DFT results

amorphous phase of InGaZnO4 (3 K/ps quench), O atom (bonded to 1 In, 1 Ga and 1 Zn; to 1 In, 1 Ga and 2 Zn without the defect; 3.39 Å from the defect) at an O vacancy (charge 0; the missing O was bonded to 1 In, 1 Ga and 2 Zn; nearest metals Zn at 1.7 Å, Ga at 1.8 Å, Zn at 2.3 Å, In at 2.4 Å and Zn at 2.9 Å) | LAK on r²SCAN geometries (remark: such values missed their lab check; a learned potential made the glass) | quadrupole coupling C_Q of ¹⁷O 4.24 MHz